Calculated properties

When the reaction HfCpCl3 → Hf(C5H5)Cl2* + Cl* (HfCpCl3 = trichloro(cyclopentadienyl)hafnium) at a full inhibitor layer of bis(dimethylamino)dimethylsilane (bound by SiMe2(NMe2)2 → SiC6H17N2* + ½ H2; 1.9 per nm²) on bare Ru(0001) surface (1.57 nm² of surface per supercell) is calculated with r²SCAN+rVV10 (remark: not checked against measurements; the inhibitors move aside, over an unknown barrier; the top may be a constrained point on the way into the layer), the transition-state energy relative to the separated reactants is 0.50 eV and the ETS(inhibited) − ETS(uninhibited), each at its best site is 3.39 eV.
When a nearest-neighbor N_O–P_Si pair in quartz (SiO2) (#154) (charge 0, C1 symmetry, local vibrational mode: the 2nd highest of 3, mostly of atoms other than the defect's N and P, in a phonon gap) is calculated with PBEsol at r²SCAN's lattice (remark: its lab check passed, but had no case like this), the wave number within the harmonic approximation is 995 1/cm.
When an isolated Ru⁰–La⁰ atom pair (lowest-energy electronic solution found) is calculated with scalar-relativistic r²SCAN, the energy of the HOMO with the atoms 0.8 Å apart is -2.95 eV, the energy of the HOMO with the atoms 0.9 Å apart is -2.42 eV, the energy of the HOMO with the atoms 1 Å apart is -2.74 eV, the energy of the HOMO with the atoms 1.1 Å apart is -2.75 eV, the energy of the HOMO with the atoms 1.2 Å apart is -2.67 eV and the energy of the HOMO with the atoms 1.3 Å apart is -2.62 eV.
When the gas-phase reaction CoCl2 + SiH4 → CoHCl + SiH3Cl is calculated with transition-state theory on r²SCAN-D4//PBE0-D3(BJ) (remark: not checked against measurements; the saddle lies below the separated products; oxidative addition wasn't searched), the log10 of the pseudo-first-order rate constant in s⁻¹ at 100 Pa of co-reactant and 200 °C is -2.8, the log10 of the pseudo-first-order rate constant in s⁻¹ at 100 Pa of co-reactant and 300 °C is -1.6 and the log10 of the pseudo-first-order rate constant in s⁻¹ at 100 Pa of co-reactant and 400 °C is -0.8.